PET-MAD-S 1.6 (machine-learned potential) predicts that Ag1 Au1 Cu2 (P3m1) (biaxial ε$_∥$ = +1.2%, (10$\bar{1}$0) plane) has an average volume per atom of 15.0 Å³/atom.